crystal	symmetry	method	median energy of optical transitions [eV]
BaYbCu₂Se₂F₂	P4mm	GGA-PBEsol	5.101
β-PbO	Pbcm	HSE06+BSE	4.606